Computed values

## tetragonal Cu$_2$BiAlSe$_4$ (I$\bar{4}$2m), with the lattice vectors of Cu$_2$TlAlSe$_4$
r2SCAN results
⟨d$_{NN}$⟩: 2.438 Å
mean distance between the bismuth site and the 4 closest atoms: 2.806 Å

## Li2HgSiS2Se2 (Fmm2)
r2SCAN0 results
volume: 22.0 Å3/atom

## Hf3ZrNi4Ga2Sb2 (C2), -1.2% uniaxial strain along [001]
HSE06 results
d$_{max}$ from Sb to its first coordination shell: 2.571 Å
average transverse strain: 0.306 %

## C7H5P (Pc), at 1 GPa
LDA results
theoretical minimum direct band gap: 3.032 eV